Computed values

Within the study of doping limits (r2SCAN+rVV10, against HSE06's band edges), Mg4TeSe3 (R-3m) is found to have a p-type doping limit above the valence-band top of -0.46 eV and a n-type doping limit below the conduction-band bottom of -0.45 eV. The (010) surface plane of CrB-type LaGa (Cmcm) was studied in r2SCAN+rVV10, where its surface energy equals 0.69 J/m2.